According to binary-encounter-Bethe (BEB) theory on Hartree-Fock orbitals with an ωB97M-V threshold, gaseous C2H6 (name: ethane) (remark: not checked against measurements) has an electron-impact TICS at 15 eV of 0.518 Å², an electron-impact TICS at 20 eV of 1.91 Å², an electron-impact TICS at 30 eV of 4.01 Å², an electron-impact TICS at 50 eV of 5.76 Å², an electron-impact TICS at 70 eV of 6.12 Å² and an electron-impact TICS at 100 eV of 5.95 Å².

According to binary-encounter-Bethe (BEB) theory on Hartree-Fock orbitals with an ωB97M-V threshold, gaseous TeF4 (name: tellurium tetrafluoride) (remark: not checked against measurements) has an electron-impact TICS at 15 eV of 0.125 Å², an electron-impact TICS at 20 eV of 0.664 Å², an electron-impact TICS at 30 eV of 2.81 Å², an electron-impact TICS at 50 eV of 5.29 Å², an electron-impact TICS at 70 eV of 6.39 Å² and an electron-impact TICS at 100 eV of 6.92 Å².

At the binary-encounter-Bethe (BEB) theory on Hartree-Fock orbitals with an ωB97M-V threshold level, gaseous [ZnF2]2 (name: zinc difluoride dimer) (remark: not checked against measurements; its ionization threshold is unsure) shows an electron-impact TICS at 15 eV of 0.177 Å², an electron-impact TICS at 20 eV of 1.15 Å², an electron-impact TICS at 30 eV of 3.60 Å², an electron-impact TICS at 50 eV of 6.57 Å², an electron-impact TICS at 70 eV of 7.99 Å² and an electron-impact TICS at 100 eV of 8.82 Å².

According to binary-encounter-Bethe (BEB) theory on Hartree-Fock orbitals with an ωB97M-V threshold, gaseous CHF2CF2CH2F (name: 1,1,2,2,3-pentafluoropropane) (remark: not checked against measurements; its ionization threshold is unsure) has an electron-impact TICS at 15 eV of 0.138 Å², an electron-impact TICS at 20 eV of 0.844 Å², an electron-impact TICS at 30 eV of 3.70 Å², an electron-impact TICS at 50 eV of 7.33 Å², an electron-impact TICS at 70 eV of 8.96 Å² and an electron-impact TICS at 100 eV of 9.77 Å².

At the binary-encounter-Bethe (BEB) theory on Hartree-Fock orbitals with an ωB97M-V threshold level, gaseous (COF)2 (name: oxalyl fluoride) (remark: not checked against measurements) shows an electron-impact TICS at 15 eV of 0.117 Å², an electron-impact TICS at 20 eV of 0.707 Å², an electron-impact TICS at 30 eV of 2.65 Å², an electron-impact TICS at 50 eV of 5.10 Å², an electron-impact TICS at 70 eV of 6.20 Å² and an electron-impact TICS at 100 eV of 6.74 Å².

According to binary-encounter-Bethe (BEB) theory on Hartree-Fock orbitals with an ωB97M-V threshold, gaseous FSO3H (name: fluorosulfonic acid) (remark: not checked against measurements) has an electron-impact TICS at 15 eV of 0.100 Å², an electron-impact TICS at 20 eV of 0.842 Å², an electron-impact TICS at 30 eV of 2.93 Å², an electron-impact TICS at 50 eV of 5.39 Å², an electron-impact TICS at 70 eV of 6.46 Å² and an electron-impact TICS at 100 eV of 6.93 Å².

According to binary-encounter-Bethe (BEB) theory on Hartree-Fock orbitals with an ωB97M-V threshold, gaseous GeHFCl2 (name: dichlorofluorogermane) (remark: not checked against measurements) has an electron-impact TICS at 15 eV of 0.647 Å², an electron-impact TICS at 20 eV of 2.78 Å², an electron-impact TICS at 30 eV of 6.04 Å², an electron-impact TICS at 50 eV of 8.88 Å², an electron-impact TICS at 70 eV of 9.58 Å² and an electron-impact TICS at 100 eV of 9.43 Å².